formula	symmetry	system	theory	remark	energy of substitution [eV]
As1 S2 Sb2	C2/m	calcium dopant on an antimony site (3-fold site), on 1 of 12 sublattice sites	HSE06+D3(BJ)	doubtful: it includes the strain energy of another functional's geometry	-2.4
Cd6 S5 Se1	Pmmm	arsenic dopant on a sulfur site (site 3 of 3), on 1 of 20 sublattice sites	HSE	-	2.5
La4 Sb1 Si2	I$\bar{4}$2d	nickel dopant on a silicon site, on 1 of 8 sublattice sites	HSE	-	1.6
As2 Mo1 Ta1	P$\bar{3}$m1	niobium dopant on a molybdenum site, on 1 of 9 sublattice sites	GGA-PBEsol	-	-1.0
monoclinic tungsten diphosphide	-	sulfur dopant on a phosphorus site (8-fold site), on 1 of 24 sublattice sites	GGA-PBEsol	-	0.6
Mo1 Nb3 V8	P3m1	titanium dopant on a niobium site (next to 4 Nb and 12 V), on 1 of 9 sublattice sites	HSE	-	0.4
γ-vanadium dihydride	Fm$\bar{3}$m	tungsten dopant on a vanadium site, on 1 of 16 sublattice sites	GGA-PBEsol	-	1.4
Y3RhIn2Al3	P31m	Si substituting for Al, 1 in 9	SG4	-	-0.1
L12 Ni$_3$Sn	Pm$\bar{3}$m	vanadium dopant on a tin site, on 1 of 8 sublattice sites	DFT-LDA	-	-0.1
ordered Sc$_{0.5}$In$_{0.5}$N	C2/c	carbon dopant on a nitrogen site (next to 3 In and 3 Sc), on 1 of 16 sublattice sites	HSE	doubtful: it includes the strain energy of another functional's geometry	3.7
N1 Ta3 Zn2	P4$_1$32	carbon dopant on a nitrogen site, on 1 of 4 sublattice sites	vdW-DF3-opt2	-	1.6
Al8 Cu1 Pt1 Rh2	C222	palladium dopant on a copper site, on 1 of 4 sublattice sites	r²SCAN+rVV10	-	-1.1
Al3 Ga2 N4 P1	I$\bar{4}$m2	carbon dopant on a nitrogen site (next to 4 Al), on 1 of 20 sublattice sites	r²SCAN	-	3.1
Fe3 Ga2	R$\bar{3}$m	tin dopant on a gallium site, on 1 of 14 sublattice sites	GGA-PBEsol	-	0.9
La5 Sn1 Te4	I4/m	lutetium dopant on a lanthanum site (next to 1 Sn and 5 Te), on 1 of 15 sublattice sites	r²SCAN	-	1.1
C2 In1 Nb4 Ni1	P$\bar{6}$m2	platinum dopant on a nickel site, on 1 of 4 sublattice sites	HSE	-	-1.4
SbTe	P-3m1	Mn substituting for Sb (site 1 of 3), 1 in 18	r²SCAN+rVV10	doubtful	-0.6
Y4C2Te	P21/m	P substituting for Te, 1 in 4	PET-OMAD-S (machine-learned potential)	-	-0.2
Al8 Co4 Cu3 Ir1	Pmm2	lithium dopant on a copper site (next to 8 Al, 5 Cu and 1 Ir), on 1 of 6 sublattice sites	PET-OMat-S (machine-learned potential)	-	0.0
rhombohedral Al4C3	R-3m	S substituting for C (6-fold site), 1 in 21	PBEsol+D3(BJ)	doubtful: it includes the strain energy of another functional's geometry	0.6
I6 Pb1 Th1	P$\bar{3}$1c	sulfur dopant on an iodine site, on 1 of 24 sublattice sites	vdW-DF2	doubtful: it includes the strain energy of another functional's geometry	1.6
Ag1 Ca2 Pd3 Sb4	C222	lithium dopant on a palladium site (5-fold site), on 1 of 9 sublattice sites	HSE	-	0.6
CaAuIn2	Cmcm	Sr substituting for Ca, 1 in 8	SevenNet-l3i5 (machine-learned potential)	doubtful: it relaxed to a cell whose proportions differ from the given one's by over 8%	0.0
ordered Sn$_{0.625}$Ge$_{0.375}$O	Pmm2	antimony dopant on a tin site (site 4 of 5), on 1 of 10 sublattice sites	DFT-LDA	doubtful: it includes the strain energy of another functional's geometry	1.2
MgInSiN3	Cc	Ge substituting for Si, 1 in 8	HSE	doubtful: it includes the strain energy of another functional's geometry	2.5
Ag1 Ca1 Ge2	Pnma	hafnium dopant on a calcium site, on 1 of 8 sublattice sites	r²SCAN	-	1.9
SrAg5	F-43m	Na substituting for Sr, 1 in 4	r²SCAN-L	doubtful: it includes the strain energy of another functional's geometry	0.8
Cr2AlC	R3m	V substituting for Cr (site 2 of 2), 1 in 14	HSE	-	-1.8
In3AlAs2Sb2	Cm	Te substituting for Sb (site 3 of 4), 1 in 8	GGA-PBEsol	doubtful: it includes the strain energy of another functional's geometry	-0.1
Al9 Ba1 Ni2	P6/mmm	zinc dopant on an aluminum site (2-fold site), on 1 of 18 sublattice sites	DFT-LDA	doubtful: it includes the strain energy of another functional's geometry	0.0
Al6 Ir5	C2/m	tin dopant on an aluminum site (12-fold site), on 1 of 18 sublattice sites	r²SCAN	-	1.9
Sc5 Si3	P6$_3$/mcm	yttrium dopant on a scandium site (15-fold site), on 1 of 30 sublattice sites	OFR2	doubtful: it includes the strain energy of another functional's geometry	0.1